Simulation summary

Formula, System, Method, Remark, O 1s XPS binding energy shift (initial-state approximation) referenced to the mean of all O sites in the defect-free film [eV], "O 1s binding energy shift in the initial-state approximation, relative to the same atom without the defect [eV]"
amorphous InGaZnO4 (cooled at 270 K/ps), "O atom (bonded to 1 In, 1 Ga and 1 Zn; 3.74 Å from the defect) at interstitial H (charge -1; as a hydroxyl; nearest metals Zn at 2.3 Å, In at 2.5 Å, In at 2.6 Å, In at 2.7 Å and In at 2.9 Å)", r2SCAN, "not checked against measurements; a learned potential made the glass; metals trap two of the electrons, and in HSE06 such forms are almost never as stable as charge +1; without the cell's charged background, about 0.2 eV higher per unit of positive charge; with the core hole its sign may differ", -0.41, -0.24